Calculated properties

C22H42Si2 (#2) by r2SCAN+rVV10 -> elastic constant C44 10.6 GPa, elastic constant C55 9.4 GPa, elastic constant C66 5.8 GPa, elastic constant C14 -4.8 GPa, elastic constant C15 -3.0 GPa, elastic constant C16 2.0 GPa
Li6Sn4O11 (#2) by r2SCAN -> formation energy from the elements -1.99 eV atom⁻¹
UO2Br2·3H2O (#14) by r2SCAN+rVV10 -> H 1s orbital occupancy per atom 0.4, occupied H 1s band center relative to the valence band maximum -7.18 eV, Br 4p orbital occupancy per atom 5.4, occupied Br 4p band center relative to the valence band maximum -0.68 eV
ScZrAu6 (#25) by r2SCAN -> average Sc Bader charge 1.73 e, average Zr Bader charge 1.88 e, average Au Bader charge -0.60 e